How well do first-principles methods describe Mo5Si3 (P63/mcm)?

Lattice constant a: lab: 7.27 Å (D8_8); 7.256 Å (Mn5Si3 type, Nowotny phase); 7.271 Å (hexagonal, stabilized by carbon); 7.28 Å (D8_8) | calculated: DFT-PBE 7.291 Å; DFT-r2SCAN 7.271 Å
Lattice constant c: lab: 5.002 Å (D8_8); 4.992 Å (Mn5Si3 type, stabilised with traces of carbon); 4.982 Å (Mn5Si3 type, Nowotny phase) | calculated: DFT-r2SCAN 5.043 Å; DFT-PBE 5.065 Å
Density: lab: 8.17 g/cm³ (hexagonal, stabilized by carbon) | calculated: DFT-PBE 8.035 g/cm³; DFT-r2SCAN 8.13 g/cm³